HSE06 predicts that Cr4 F24 Nb1 Zr3 (Pm, no. 6) has a calculated electronic band gap of 2.46 eV. HSE06 predicts that Cu2 S3 Sc1 (C2/m, no. 12) has a calculated electronic band gap of 0.00 eV. r2SCAN+rVV10 gives Br8 Cd1 Cs6 (Fm-3m, no. 225) a calculated electronic band gap of 3.85 eV. HSE06 gives Ce5Gd2O13 (R3m) a calculated electronic band gap of 2.75 eV. HSE06 gives Al1 In1 Se4 Zn1 (I-4, no. 82) a calculated electronic band gap of 2.47 eV. r2SCAN gives Li6Gd(BO3)3 (P21/c) a calculated electronic band gap of 4.80 eV. HSE06 gives CHCuN7 (P2_12_12_1, no. 19) a calculated electronic band gap of 3.16 eV. GW (G0W0 from r2SCAN) predicts that Cl2 O3 Rb1 Se1 Y1 (P-1, no. 2) has a calculated electronic band gap of 7.79 eV. HSE06 gives Li4 Mg1 O6 Te1 (C2, no. 5) a calculated electronic band gap of 5.39 eV. HSE06 predicts that Ba4 O12 Pu3 Y1 (Im-3m, no. 229) has a calculated electronic band gap of 1.07 eV. HSE06 predicts that Tl2FeSnF6 (Pmmn) has a calculated electronic band gap of 2.30 eV. HSE06 gives O8 Sr1 Ti1 V2 (C2/m, no. 12) a calculated electronic band gap of 3.82 eV. HSE06 predicts that RbZnBe3F9 (P-6c2) has a calculated electronic band gap of 8.81 eV. r2SCAN+rVV10 gives Rb4Pu3ZrSe8 (R-3m) a calculated electronic band gap of 0.00 eV. HSE06 predicts that AgAlBr3Cl (P1) has a calculated electronic band gap of 4.59 eV. HSE06 gives C12H32Br2CuO10 (P-1, no. 2) a calculated electronic band gap of 3.20 eV.